| Crystal | Case | Functional | Remark | Result |
|---|---|---|---|---|
| bare tungsten(110) | dichlorobis(cyclopentadienyl)hafnium adsorbed on a full inhibitor layer of butanethiol (bound by BuSH → C4H9S* + ½ H2; 6.1 per nm²), less one molecule per cell,, 1.48 nm² cell | r2SCAN+rVV10 | the reference layer relaxed to a lower form | min. d(H···H) between adsorbate and inhibitor 2.14 angstrom; z(Hf, precursor) − z(top heavy atom, undisturbed layer) 2.5 angstrom; adsorbate net charge from Bader analysis -0.02 e |
| bare Cu(111) | (tert-butylimido)tris(dimethylamido)tantalum adsorbed on a full inhibitor layer of aniline (bound by aniline → C6H6N* + ½ H2; 5.4 per nm²), 1.48 nm² cell | r2SCAN+rVV10 | - | min. d(H···H) between adsorbate and inhibitor 2.14 angstrom; z(Ta, precursor) − z(top heavy atom, undisturbed layer) 4.1 angstrom; adsorbate net charge from Bader analysis 0.01 e |